We ran HSE06 on PbVO2H (P4/mmm) and found that its heat of formation is -1.41 eV atom⁻¹.

We ran MS-B86bl on Hf3V2Se9Te (P3m1) (remark: doubtful: it includes the strain energy of another functional's geometry) and found that its heat of formation is -0.99 eV atom⁻¹.

When BaCu2As2 (P4/nmm) is calculated with PBEsol, the heat of formation is -0.56 eV atom⁻¹.

When YTa3O9 (Pnma) is calculated with r2SCAN, the heat of formation is -3.30 eV atom⁻¹.